{"compound": "Li₂S₃Zr", "space_group": "C2/c", "method": "r2SCAN meta-GGA", "mass that the first step gives off as S [%]": 8.0}
{"compound": "S₂SeSnZr", "space_group": "Pnma", "method": "r²SCAN+rVV10", "mass that the first step gives off as S [%]": 3.6}
{"compound": "AcLuS₃", "space_group": "Pnma", "method": "r²SCAN+rVV10", "mass that the first step gives off as S [%]": 5.1}
{"compound": "AcTh2PS4", "space_group": "P21/c", "method": "r²SCAN+rVV10", "mass that the first step gives off as S [%]": 1.9}